Calculated properties

compound, space group, system, method, remark, substitution energy [eV]
Au₅Sn intermetallic, "R32, rhombohedral", "point defect Ni_{Sn}, 1/4 substitution", optB86b-vdW, doubtful: it includes the strain energy of another functional's geometry, 0.9
fergusonite yttrium niobate, "C2/c, monoclinic", "point defect Pb_{Y}, 1/4 substitution", r²SCAN, -, 8.5